{"compound": "Na2SrSnCl6", "space_group": "R3", "method": "r²SCAN+rVV10", "calculated bandgap energy [eV]": 3.97}
{"compound": "RbLiSe", "space_group": "P4/nmm", "method": "HSE06", "calculated bandgap energy [eV]": 3.28}
{"compound": "YAg2Al", "space_group": "P63/mmc", "method": "HSEsol+SOC", "calculated bandgap energy [eV]": 0.00}
{"compound": "ScCdNi4", "space_group": "F-43m", "system": "+1% uniaxial strain along [001]", "method": "HSE06", "calculated bandgap energy [eV]": 0.00}
{"compound": "Pb2SbBr", "space_group": "R-3m", "method": "PBE0", "remark": "doubtful: the run may have ended in a false, metastable or unconverged electronic or spin state", "calculated bandgap energy [eV]": 0.21}
{"compound": "HfZrPtS6", "space_group": "Cm", "method": "vdW-DF-cx", "calculated bandgap energy [eV]": 1.11}
{"compound": "Ag3ZrF7", "space_group": "Cm", "method": "MS0", "calculated bandgap energy [eV]": 1.91}
{"compound": "NiAs-type NbS", "space_group": "P63/mmc", "system": "-1.5% biaxial strain in the (10-10) plane", "method": "r²SCAN", "calculated bandgap energy [eV]": 0.00}
{"compound": "ZrNbSb", "space_group": "I4/mmm", "method": "HSE06", "calculated bandgap energy [eV]": 0.00}
{"compound": "TlP", "space_group": "I4/m", "system": "at 1 GPa", "method": "HSE06", "calculated bandgap energy [eV]": 0.00}
{"compound": "ZrAu2Ga", "space_group": "Fm-3m", "method": "r²SCAN", "calculated bandgap energy [eV]": 0.00}
{"compound": "RhSbSe", "space_group": "P213", "method": "r²SCAN+rVV10", "calculated bandgap energy [eV]": 0.88}